DFT-PBEsol run on Ni2Ga2Al in P-3m1, (11-20) surface, no spin finished: work function = 4.78 eV
DFT (r2SCAN) run on HfZr2Ni2 in P4/mbm, (110) surface, no spin finished: work function = 3.77 eV
DFT (r2SCAN) run on tetragonal TiNbAl2(101) slab in I4/mmm, tetragonal finished: work function = 3.82 eV
DFT (r2SCAN) run on orthorhombic PrNiGe3(131) slab in Cmmm, orthorhombic, spin polarisation off finished: work function = 3.86 eV
DFT (r2SCAN) run on Pt3CuSn4 in P-3m1, (10-10) surface finished: work function = 4.47 eV
r2SCAN+rVV10 run on rhombohedral Pt2AgCd(10-17) slab in R-3m, rhombohedral finished: work function = 4.64 eV
DFT (r2SCAN) run on cubic Mg17Cd12(310) slab in I-43m, cubic finished: work function = 3.75 eV
DFT (r2SCAN) run on orthorhombic VW(013) slab in Imma, orthorhombic finished: work function = 3.79 eV
DFT (r2SCAN) run on orthorhombic ScTiN(010) slab in Cmmm, orthorhombic finished: work function = 3.46 eV
r2SCAN+rVV10 run on L12 Cu3Ag(221) slab in Pm-3m, cubic finished: work function = 4.54 eV
DFT (r2SCAN) run on tetragonal PdSn2(112) slab in I4/mcm, tetragonal finished: work function = 4.36 eV
r2SCAN+rVV10 run on ThSi in Fm-3m, (100) surface finished: work function = 4.03 eV